| compound | symmetry | system | theory | result |
|---|---|---|---|---|
| LaLuCO | R3m, rhombohedral | (11-20) slab, thickness t = 7.1 Å | revPBE+D3(BJ) | computed smallest direct gap 0.750 eV |
| GaAl3P2As2 | Pm | neutral P-on-Al antisite (site 3 of 3), 32-atom cell, from the pure elements | MACE-MPA-0 (machine-learned potential) | formation energy 2.12 eV |